Calculated properties

Y3In4 (R-3); r2SCAN; unit cell dimension a: 14.08 Å; cell length c: 6.401 Å
Sr2Au4Ga3Al (C222), Ag substituting for Au (site 3 of 3), 1 in 12; r2SCAN; unit cell dimension a: 6.285 Å; b: 6.338 Å; cell length c: 10.70 Å; average nearest-neighbor distance at the 5-coordinate dopant site: 2.652 Å; relative change in volume per atom: 0.158 %
ScAgTe2 (P-3m1); HSE06; unit cell dimension a: 4.203 Å; cell length c: 6.934 Å
ZnSeO3 (zinc selenite) (Pnma), Ag on the Zn site (Ag_Zn), 1-in-8 replacement; r2SCAN; unit cell dimension a: 5.978 Å; b: 7.699 Å; cell length c: 5.111 Å; average nearest-neighbor distance at the 6-coordinate dopant site: 2.318 Å; relative change in volume per atom: 2.629 %
BaTiSe3 (barium titanium selenide) (P3m1), As on the Se site (As_Se) (9-fold site), doped with 16.7% arsenic; r2SCAN; unit cell dimension a: 4.589 Å; cell length c: 7.473 Å; average nearest-neighbor distance at the 9-coordinate dopant site: 3.069 Å; relative change in volume per atom: 0.025 %
Ba2Pt4Ga3Sb (C222), Sr on the Ba site (Sr_Ba), 1-in-6 replacement; r2SCAN; unit cell dimension a: 6.471 Å; b: 6.526 Å; cell length c: 10.21 Å; average nearest-neighbor distance at the 18-coordinate dopant site: 3.483 Å; relative change in volume per atom: -0.857 %
beta-cadmium oxalate, Si on the C site (Si_C), 1-in-8 replacement; HSE06; unit cell dimension a: 6.085 Å; b: 5.360 Å; cell length c: 6.589 Å; average nearest-neighbor distance at the 2-coordinate dopant site: 1.581 Å; relative change in volume per atom: 3.160 %
Mo4S2Se3Te3 (P1); r2SCAN+rVV10; unit cell dimension a: 3.356 Å; b: 5.779 Å; cell length c: 13.96 Å